{"formula": "(103)-oriented InBiS3 surface", "sg": "Pnma, orthorhombic", "case": "S-terminated, with 3 S beneath", "xc": "r²SCAN+rVV10", "energy of filled surface states above the top of the valence band [eV]": 0.22, "depth of empty surface states below the conduction band minimum [eV]": 0.15, "average surface stress (fxx + fyy)/2 (positive in tension) [N/m]": 0.5}
{"formula": "(100)-oriented AlBa2S4 surface", "sg": "P-1, triclinic", "case": "S-terminated, with AlS beneath", "xc": "r²SCAN+rVV10", "energy of filled surface states above the top of the valence band [eV]": 0.21, "average surface stress (fxx + fyy)/2 (positive in tension) [N/m]": 0.5}